According to DD-PBE0 on r2SCAN geometries, interstitial Mg in amorphous SiBCN containing 8% H (charge 0, mean over cells' lowest sites) (remark: not checked against measurements; the glass is a bond-switching model; the guest binds to a flaw of the glass in some cells) has a solution energy relative to a free Mg atom of -4.49 eV. At the RPBE on r2SCAN geometries level, interstitially incorporated Zr in amorphous Ta₄N₅ (relaxed from the largest voids, mean over sites) (remark: not checked against measurements; a learned potential made the glass; the glass settled further at some sites) shows a heat of solution relative to bulk Zr of -0.98 eV. According to RPBE on r2SCAN geometries, interstitial Au in TiC in Fm-3m (remark: not checked against measurements; it pushes an atom of C off its site) has a heat of solution of Au from bulk gold of 7.21 eV. At the PBE0-D3(BJ) on r2SCAN+rVV10 geometries level, one HF molecule in Si₄₀C₄₄H₆₀ model of a-SiC:H at 42 at% H (at one cell's lowest site, centred 2.5 Å from the nearest atom of the undisturbed glass, closest contact H to C 1.87 Å) (remark: not checked against measurements; the glass is a bond-switching model) shows a ΔE_sol (free gas → dissolved state, negative if exothermic) of -0.38 eV. According to rev-vdW-DF2 on r2SCAN+rVV10 geometries, one triplet O2 molecule in amorphous Si2N2O (at one cell's lowest site, centred 3.23 Å from the nearest atom of the undisturbed glass, closest contact O to O 3.07 Å) (remark: not checked against measurements; a learned potential made the glass; the search can miss sites where the gas takes an electron or reacts) has a ΔE_sol (free gas → dissolved state, negative if exothermic) of -0.32 eV. At the PBEsol on rescaled r2SCAN geometries level, the V_Si–S complex in cubic RuSi in Pm3̄m, No. 221 (S next to 8 Ru and 5 Si, including the vacancy's formation, S taken from H2S with release of H2, removed Si referred to the pure element) (remark: not checked against measurements) shows a solution energy without ZPE correction of 2.46 eV and a heat of solution with the ZPE correction calculated in r2SCAN of 2.37 eV. According to optB86b-vdW on r2SCAN geometries, Mo on W's site in WSi2 in I4/mmm (remark: not checked against measurements; may not be converged with the cell's size) has an E_sol(Mo), μ_Mo = E_bulk(Mo), μ_W = E_bulk(W) of -0.47 eV. According to r2SCAN, Pd at an interstitial site (Pdᵢ) in orthorhombic Si₂Ti in Fddd, No. 70 (remark: not checked against measurements) has a heat of solution of Pd from bulk palladium of 1.98 eV. At the r2SCAN on r2SCAN+rVV10 geometries level, one CO molecule in Si₂₈B₆P₄O₇₅ model of BPSG with three B and two P for every 14 Si (at one cell's lowest site, centred 2.86 Å from the nearest atom of the undisturbed glass, closest contact C to O 2.87 Å) (remark: not checked against measurements; the glass is a bond-switching model) shows a ΔE_sol (free gas → dissolved state, negative if exothermic) of -0.01 eV. According to PBEsol on r2SCAN geometries, Ge at an interstitial site (Geᵢ) in cubic CoSi₂ in Fm3̄m, No. 225 (remark: not checked against measurements; a lower, disordered structure isn't counted; it pushes an atom of Co off its site) has a heat of solution of Ge from bulk germanium of 1.80 eV. According to r2SCAN+rVV10, one Cl2 molecule in sp²-bonded amorphous BN (at one cell's lowest site, centred 3.2 Å from the nearest atom of the undisturbed glass, closest contact Cl to N 2.85 Å) (remark: not checked against measurements; the glass is a bond-switching model; for the intact gas, which may also react with the glass) has a ΔE_sol (free gas → dissolved state, negative if exothermic) of -0.85 eV and a ZPE correction to the solution energy of 0.02 eV. According to optB86b-vdW on r2SCAN geometries, a Zn-for-Mo substitution (Zn_Mo) in tetragonal MoSi₂ in I4/mmm, No. 139 (rich limits set by the pure elements or spontaneous vacancies, ignoring other compounds) (remark: not checked against measurements; may not be converged with the cell's size) has a Zn impurity formation energy in the Mo-rich limit, referenced to bulk Zn of 3.76 eV and a Zn impurity formation energy in the Si-rich limit, referenced to bulk Zn of 2.39 eV.